First-principles data

Crystal & Method & Remark & Result \\
\hline
P42/mnm SnO2(100) on I4/mmm Sr2TiO4(001) & r²SCAN+rVV10 with HSE06 band edges & - & valence band offset (SnO$_{2}$ relative to Sr$_{2}$TiO$_{4}$) -2.01 eV; conduction band offset (SnO$_{2}$ relative to Sr$_{2}$TiO$_{4}$) -2.69 eV \\
LiTa$_{3}$O$_{8}$ (110)/KI (100) heterojunction & r²SCAN+rVV10 with HSE06 band edges & - & valence band offset (LiTa$_{3}$O$_{8}$ relative to KI) -1.56 eV; conduction band offset (LiTa$_{3}$O$_{8}$ relative to KI) -1.37 eV \\
hexagonal CuI (11-20)/CuGaSe$_{2}$ (101) heterojunction & r²SCAN+rVV10 with HSE06 band edges & - & valence band offset (CuI relative to CuGaSe$_{2}$) 0.125 eV; conduction band offset (CuI relative to CuGaSe$_{2}$) 1.35 eV \\
trigonal SiO$_{2}$ (10-11)/InBr (010) heterojunction, fit 2 & r²SCAN+rVV10 with HSE06 band edges & - & valence band offset (SiO$_{2}$ relative to InBr) -4.36 eV; conduction band offset (SiO$_{2}$ relative to InBr) 2.20 eV \\
Ia-3 Dy2O3(110) on Fd-3m Si(110) & r²SCAN+rVV10 with HSE06 band edges & 4f levels left out & valence band offset (Dy$_{2}$O$_{3}$ relative to Si) -3.74 eV; conduction band offset (Dy$_{2}$O$_{3}$ relative to Si) 0.632 eV \\
tetragonal BaTiO$_{3}$ (210)/AgInTe$_{2}$ (110) heterojunction, fit 2 & r²SCAN+rVV10 with HSE06 band edges & - & valence band offset (BaTiO$_{3}$ relative to AgInTe$_{2}$) -2.50 eV; conduction band offset (BaTiO$_{3}$ relative to AgInTe$_{2}$) -0.00767 eV \\
Bi$_{2}$Te$_{2}$Se (0001)/polar orthorhombic ZrO$_{2}$ (100) heterojunction & r²SCAN+rVV10 with HSE06 band edges & - & valence band offset (Bi$_{2}$Te$_{2}$Se relative to ZrO$_{2}$) 2.71 eV; conduction band offset (Bi$_{2}$Te$_{2}$Se relative to ZrO$_{2}$) -2.49 eV \\
GaP (110)/TiNb$_{3}$O$_{6}$ (10-11) heterojunction & r²SCAN+rVV10 with HSE06 band edges & - & valence band offset (GaP relative to TiNb$_{3}$O$_{6}$) 0.194 eV; conduction band offset (GaP relative to TiNb$_{3}$O$_{6}$) 1.06 eV \\